Calculated properties

Within r2SCAN with HSE06 band edges, substitutional Al on the Zr site (Al_Zr) in Ba4Zr3O10 (space group I4/mmm) (crystallographic site 4e, x/a = 0, y/b = 0, z/c = 0.14) (remark: further charges may be stable) is found to have an ε(-1/0) − Ev of 1.15 eV and an Ec − ε(-1/0) of 3.53 eV.
A complex of substitutional Ca on the Ga site and substitutional Al on the Ga site (Ca_Ga–Al_Ga) in GaN was studied in DFT (r2SCAN), where its ε(-1/0) − Ev equals 0.15 eV.